We ran DFT-r2SCAN on Cl migration by the interstitial mechanism in NbAl3 [I4/mmm] (at the highest saddle for diffusion in three dimensions, Cl next to 3 Al and 2 Nb, host Al displaced off the lattice sites) and found that its closest Cl-Al contact is 2.07 Å, its closest Cl-Nb contact is 2.34 Å, its Cl–vacancy distance (vacancy on the nearest ideal Al site) is 1.07 Å and its site-to-site distance d for the Cl jump is 1.58 Å.